Simulation summary

- Zr36Cd18N19 (Amm2), neutral nitrogen monovacancy: DFT (r2SCAN) net magnetic moment of the vacancy supercell relative to the pristine supercell 0.00 μ_B
- 1T-ZrS2 (P-3m1), neutral S vacancy: r²SCAN+rVV10 net magnetic moment of the vacancy supercell relative to the pristine supercell 0.00 μ_B
- FeNi3Pt2 (Cmmm), neutral iron monovacancy: DFT (r2SCAN) net magnetic moment of the vacancy supercell relative to the pristine supercell -3.67 μ_B
- ScAgSi (F-43m), neutral silver monovacancy: DFT (r2SCAN) net magnetic moment of the vacancy supercell relative to the pristine supercell 0.00 μ_B